Computed values

GaN, Cd_Ga–Li_i complex, charge +1, spin 1/2, about Cs symmetry, nucleus: Li with 3 N at 1.97 Å, 5 Ga at 2.34 to 2.41 Å and 1 Cd at 2.40 Å, part of the defect, 3.95 Å from the atom with the most spin / DD-PBE0 on HSE06 geometries / isotropic ⁷Li hyperfine coupling a -0.28 MHz / axial ⁷Li hyperfine coupling b (A∥ = a + 2b) 0.22 MHz / quadrupole coupling eQVzz/h of ⁷Li -0.22 MHz / net spin on the atom (in its Voronoi cell) 0.000 electrons
monoclinic HfO2 [P21/c], Sc on Hf's site next to interstitial Li, charge +1, spin 1/2, about C1 symmetry, nucleus: Li with 5 O at 1.83 to 2.14 Å, 1 Sc at 2.43 Å and 2 Hf at 2.66 to 2.81 Å, part of the defect, 2.14 Å from the atom with the most spin / PBEsol on HSE06 geometries / isotropic ⁷Li hyperfine coupling a -2.33 MHz / axial ⁷Li hyperfine coupling b (A∥ = a + 2b) 1.18 MHz / quadrupole coupling eQVzz/h of ⁷Li 0.19 MHz / net spin on the atom (in its Voronoi cell) -0.002 electrons
AlN, Be_Al–Li_Al complex, charge -1, spin 1, about C1 symmetry, nucleus: Li with 4 N at 1.91 to 2.30 Å, part of the defect, 2.18 Å from the atom with the most spin / PBEsol on HSE06 geometries / isotropic ⁷Li hyperfine coupling a -2.71 MHz / axial ⁷Li hyperfine coupling b (A∥ = a + 2b) -1.10 MHz / quadrupole coupling eQVzz/h of ⁷Li 0.30 MHz / net spin on the atom (in its Voronoi cell) 0.065 electrons
alpha-quartz SiO2 [P3221], Ge on Si's site next to interstitial Li, charge 0, spin 1/2, about C1 symmetry, nucleus: Li with 4 O at 1.83 to 2.00 Å and 1 Si at 2.58 Å, part of the defect, 2.75 Å from the atom with the most spin / DD-PBE0 on HSE06 geometries (remark: this charge is never the stable one) / isotropic ⁷Li hyperfine coupling a 0.02 MHz / axial ⁷Li hyperfine coupling b (A∥ = a + 2b) 1.09 MHz / quadrupole coupling eQVzz/h of ⁷Li -0.15 MHz / net spin on the atom (in its Voronoi cell) 0.002 electrons
β-Ga2O3 [C2/m, #12], Li_Ga–N_O complex, charge +1, spin 1, on the Ga site with 4 O at a mean 1.84 Å and the O site with 3 Ga at a mean 1.91 Å, about C1 symmetry, nucleus: Li with 3 O at 1.76 to 1.92 Å and 1 N at 2.36 Å, part of the defect, 2.36 Å from the atom with the most spin / HSE06 / isotropic ⁷Li hyperfine coupling a 1.40 MHz / axial ⁷Li hyperfine coupling b (A∥ = a + 2b) 2.02 MHz / quadrupole coupling eQVzz/h of ⁷Li 0.42 MHz / field-gradient asymmetry η 0.48 / net spin on the atom (in its Voronoi cell) 0.009 electrons
Si, V_Si–Li_i complex, charge +1, spin 1, about C3v symmetry, nucleus: Li with 3 Si at 2.48 to 2.49 Å, part of the defect, 2.48 Å from the atom with the most spin / r2SCAN on HSE06 geometries / isotropic ⁷Li hyperfine coupling a 12.5 MHz / axial ⁷Li hyperfine coupling b (A∥ = a + 2b) -2.54 MHz / quadrupole coupling eQVzz/h of ⁷Li -0.12 MHz / net spin on the atom (in its Voronoi cell) 0.288 electrons